Computed values

crystal, space group, case, method, remark, result, measured
Nb₂S₅, C2, "(100)-oriented surface, film thickness 15.6 Å", r²SCAN, -, EA 5.73 eV, -
LaSi₂TaO₈, I4̄m2, -, PBEsol, -, C33 452.1 GPa; C44 60.76 GPa, -
In3PAsSb, Cm, "(010) surface, 8.7 Å film", PBEsol, -, VBM depth below vacuum 4.90 eV, -
titanium, P6/mmm, "(0001)-oriented surface, film thickness 7.5 Å", PBEsol, -, surface energy σ 2.67 J/m2, "Ti (phase not stated): mean surface energy 1.7 J/m² (high temperature, printed temperature unit doubtful)"
herzenbergite (tin(II) sulfide), -, "(010)-oriented surface, film thickness 8.0 Å", HSEsol, -, calculated Eg (direct) 1.665 eV, "bulk SnS (orthorhombic, Pnma): smallest direct gap 1.3 eV"
ZrMoSeTe₃, Pm, -, PBEsol, doubtful: it includes the strain energy of another functional's geometry, E_f -0.61 eV/atom, -
BaPbHf₂O₆, P4/mmm, -, mBJ, -, electron effective mass m* 0.72 m_e, -
Nb2Mo3W, P3m1, -, PBE, -, "density of states within about 0.4 eV of the Fermi energy 0.568 states/eV per atom; E_mix (ref. NbMo₂ and NbW₂, both P3̄m1) -0.115 meV atom⁻¹", -